Simulation summary

rev-vdW-DF2 gives an ordered monolayer of the thiol C7H8S (R-SH → RS* + H*, R = benzyl, H* on a surface anion) on adsorbate-free monoclinic ZrO2(-111) surface (4.51 molecules per nm², 2 per cell) (remark: protons moved, so the layer isn't quite the equation's product) a mean number of adsorbate–substrate bonds of 1.5 per molecule and a bond length ⟨r(S_mol–Zr_surf)⟩ of 2.81 angstrom.

rev-vdW-DF2 predicts that an ordered monolayer of the thiol C7H8S (R-SH → RS* + ½ H2, R = benzyl) on (110) face of bare tungsten (4.04 molecules per nm², 2 per cell) has a mean number of adsorbate–substrate bonds of 5 per molecule and a bond length ⟨r(C_mol–W_surf)⟩ of 2.38 angstrom.